Computed values

* hydroxylated α-cristobalite SiO2(101) (single silanols, 4.9 OH/nm²), band of the Si-O stretch of O bonded to Hf and Si (mixed with the Hf-O stretch of O bonded to Hf and Si; one mode per cell) at the reacting site after the step O-Hf(C5H5)(NMe2)2* → O-HfH(C5H5)(NMe2)* + MeN=CH2 (earlier: HfCp(NMe2)3 binds at O-H and loses NMe2 as HNMe2), cell covering 1.6 square nanometres: rev-vdW-DF2 (remark: such values missed their lab check in r2SCAN+rVV10; the product may have lower forms) harmonic frequency ω 1015 cm⁻¹